DFT results

Crystal  Space group  Case  Functional  Remark  Result
BiCu2O4  I41/a  (211) surface, ending in Cu over O, from the bulk band edges  HSE06  -  ionization potential (IP) 5.98 eV
baddeleyite (ZrO2)  -  defect pair of an yttrium-for-zirconium substitution and a germanium-for-zirconium substitution  r2SCAN  -  metastable (1-/2-) level relative to the valence band maximum 3.55 eV; metastable (2-/3-) level relative to the valence band maximum 3.04 eV
GaAl2As3  Cc  silicon-for-aluminum substitution, at (0.0, 0.25, 0.5) on Wyckoff site 4a, growth optimized to form this defect  r2SCAN with HSE06 band edges  further charges may be stable  defect formation energy at the valence band maximum (q = +1) -0.62 eV; defect formation energy at the valence band maximum (q = -1) 3.44 eV
YBiO3  R3c  iron-for-yttrium substitution, defect formation energy minimized over growth conditions  r2SCAN with HSE06 band edges  further charges may be stable  defect formation energy at the valence band maximum (q = -3) 11.03 eV
RbFe(SeO3)(SeO4)  R-3m  (10-110) surface plane, terminated by O over O, O and Se  r2SCAN+U  -  change in distance of the outermost O atoms from the slab midplane on relaxation -0.58 Å
MgInGaF6  P312  (11-20) surface plane, terminated by F over F and F, from the bulk band edges  HSE06  -  ionization potential (IP) 6.98 eV
Ca2Ge7O16  P-4b2  nitrogen-for-oxygen substitution, 8i position, fractional coordinates 0.07, 0.86, 0.34  HSE06  -  ZPL for capture of a valence-band hole (initial charge state -1) 2.61 eV; lattice relaxation energy for hole capture by the -1 charge state 1.26 eV; average vibrational quantum for hole capture by a center of charge -1 65 meV; Huang–Rhys factor (lower bound) for hole capture in the -1 charge state 19.4; classical barrier for nonradiative hole capture in charge state -1 0.36 eV; free-to-bound emission peak (radiative hole capture, initial q = -1) 1.35 eV
WMoSeS3  P3m1  Se vacancy, site 1a at 0 0 0.81, in the growth that favours it most  r2SCAN+rVV10 with HSE06 band edges  -  defect formation energy at the valence band maximum (q = 0) 1.48 eV; defect formation energy at the valence band maximum (q = -1) 2.69 eV
AgRhF6  P-1  (111) surface plane, terminated by 0.5 F (out of AgRhF2) over half a plane of F, half a plane of AgRhF2, half a plane of F, 2 F, AgRhF1.5 (out of AgRhF2) and 2 F  r2SCAN  -  site-projected magnetic moment of the outermost Ag atoms 0.22 μB; site-projected magnetic moment of the outermost Rh atoms 0.82 μB
weberite-type Gd3NbO7  Cmcm  pair of Gd_Nb and Nb_Gd antisite defects, charge: 0  r2SCAN  -  energy cost of swapping two nearby atoms 1.34 eV
MgHg2S3  Cmc21  lithium-for-mercury substitution, defect formation energy minimized over growth conditions  r2SCAN+rVV10 with HSE06 band edges  further charges may be stable  ΔHf (EF = E_VBM + Eg/2) 0.32 eV
Zn1.167Ni1.833V2O8  Cmce  random solid solution  r2SCAN+U  -  volume 10.8 Å^3/atom
Ba2MgB6O12  R-3  terbium-for-barium substitution, defect formation energy minimized over growth conditions  r2SCAN with HSE06 band edges  further charges may be stable  defect formation energy at the valence band maximum (q = +1) -2.49 eV; defect formation energy at the valence band maximum (q = -1) 8.31 eV; defect formation energy at the valence band maximum (q = -2) 15.01 eV; defect formation energy at the valence band maximum (q = -3) 20.64 eV
Co0.5Ni0.5TiO3  R-3  random solid solution  r2SCAN+U  -  volume 10.2 Å^3/atom
BaHgSe2  Pmc21  hydrogen interstitial, defect formation energy minimized over growth conditions  r2SCAN+rVV10 with HSE06 band edges  -  defect formation energy at the valence band maximum (q = +1) 0.21 eV; defect formation energy at the valence band maximum (q = -1) 2.62 eV
BaBPO5  P3221  (21-30) surface plane, terminated by O over half a plane of O, BaP (out of Ba2BP2O2), O (out of 3 O), O (out of BO2), O, half a plane of O, BaBP (out of Ba2BP2O2), BO2, O, 3 O, O, BO (out of BO2) and BaP and, on the other side, terminated by O (out of BO2) over BaPO2 (out of Ba2BP2O2), O, half a plane of O, BaP, BO (out of BO2), O, 2 O (out of 3 O), O, BO2, BaBPO2 (out of Ba2BP2O2), O, half a plane of O and BaP  r2SCAN  -  avg. surface energy γs 0.63 J m⁻²; energy of filled surface states above the top of the valence band 0.55 eV; unoccupied surface-state depth (Ec − Ess) 0.77 eV; average tensile surface stress (τ11 + τ22)/2 1.1 N/m